| compound | symmetry | system | functional | result |
|---|---|---|---|---|
| RuV8 | I4/mmm | - | r2SCAN | shear modulus 45 GPa; elastic modulus 127 GPa |
| MnCaSrO4 | I4mm | (110) surface plane | r2SCAN+U | surface energy γ 1.12 J/m² |
| Bi4O5Cl2 | P21/c | (100) surface plane | r2SCAN+rVV10 | E_vac − E_VBM 7.08 eV |
| AlZnAsS | R3m | (11-20) surface plane | r2SCAN | E_vac − E_VBM 5.74 eV |
| Al3YC3 | P63/mmc | - | r2SCAN | E_form -0.43 eV atom⁻¹ |
| Ti2C | Fd-3m | - | r2SCAN+rVV10 | shear modulus 80 GPa; elastic modulus 204 GPa |
| ordered SiTe0.5S0.5 | Pm | - | r2SCAN+rVV10 | calculated band-gap energy 0.00 eV |
| V3Fe2CuO12 | P-1 | - | r2SCAN+U | maximum atomic magnetic moment μ_max 3.94 μ_B; Js 0.00 T; FM stabilisation energy against the most favourable competing order -11 meV per magnetic atom |
| Pb2Pd | I4/mcm | - | r2SCAN+rVV10, from the Fermi surface | direction-averaged plasma frequency 5.70 eV |
| TiMoB | Cmcm | - | r2SCAN | rms Fermi velocity 5.03 10⁵ m/s; unscreened plasma frequency along a 5.41 eV; intraband plasma frequency for b-axis polarisation 3.07 eV; plasma frequency for light polarized along c 6.18 eV |
| SrSeO4 | I41/a | element: O, hole: whole | r2SCAN, with a whole hole | position of the first maximum in the first derivative of the full-core-hole O K-edge XAS spectrum 531.8 eV; O K-edge first-peak energy with a full core hole 532.2 eV; cross-section σ at the first oxygen K-edge NEXAFS peak with a full 1s hole 1.935 Mb; photon energy of the most intense O 1s NEXAFS resonance with a full core hole 532.2 eV |
| CdAlSbTe | R3m | - | r2SCAN's bands fitted to HSE06's (with spin-orbit coupling) | band-gap energy of the bands employed, from HSE06 with spin-orbit coupling (SOC) 1.52 eV |
| BiMnBaF | P4/nmm | - | HSE06 | calculated band-gap energy 1.41 eV |
| TiZn2O4 | P4322 | - | Boltzmann equation in r2SCAN | r2SCAN BTE coherent share of κ_lat at 300 K 14.72 %; anisotropy factor κ_lat(max)/κ_lat(min) at T = 300 K from the BTE with the r2SCAN meta-GGA 1.01; lattice thermal conductivity along the least conductive direction at 300 K (BTE, r2SCAN) 5.14 W/m·K; mean relative phonon linewidth at 300 K (BTE, r2SCAN) 4.54 %; avg. lattice thermal conductivity (LTC) at 300 K with the r2SCAN meta-GGA 5.16 W/m·K |
| ZnGeBiAs | R3m | - | Meep, on r2SCAN+rVV10 | wire-grid extinction ratio (ER) at λ = 193 nm 12.8 dB; wire-grid transmittance T at λ = 193 nm 29 % |
| Hf2Se3 | Cc | (110) surface plane | r2SCAN+rVV10 | surface energy γ 0.89 J/m² |